Computed values

Task: estimate the r2SCAN+D4 result for ordered Cd₀.₂₅Hg₀.₇₅As₂ (space group C222) (remark: doubtful: it includes the strain energy of another functional's geometry).
Answer: alloy formation enthalpy from the I4122 parent compounds CdAs₂ and HgAs₂ 4.081 meV per atom

Q: What does WC give for ordered Cd₀.₅Hg₀.₅As₂ (space group F222) (remark: doubtful: it includes the strain energy of another functional's geometry)?
A: The alloy formation enthalpy from the I4122 parent compounds CdAs₂ and HgAs₂ is 5.759 meV per atom.